## MgSi₂O₅ (space group Cmcm, no. 63), on the lattice of MgTi2O5
HSE06+BSE results
n(589 nm) with excitonic effects: 1.953

## LiAlS2 (space group I-42d)
HSE06+BSE results
n(589 nm) with excitonic effects: 2.197